First-principles data

compound, system, functional, remark, result
gas-phase reaction SiCl3(NiPr2) → SiCl3(NHiPr) + propene, -, ωB97M-V//PBE0-D3(BJ), not checked against measurements, ΔH‡_298K for a single step 284.9 kJ/mol; Gibbs free energy of activation at 298 K and 1 bar (one step) 281 kJ/mol; Gibbs free energy of activation at 500 K and 1 bar (one step) 279 kJ/mol; Gibbs free energy of activation at 700 K and 1 bar (one step) 277 kJ/mol
gas-phase reaction MoOF4 + Si(OH)(OSiH3)3 → Mo(OSi(OSiH3)3)(OH)F4, second reactant: a molecular model of a lone silanol; surface modeled: silica, PBE0-D3(BJ)//ωB97X-D3(BJ) (ωB97X-V for some structures), not checked against measurements, activation enthalpy at 298 K relative to the separated reactants on the singlet surface 76.4 kJ/mol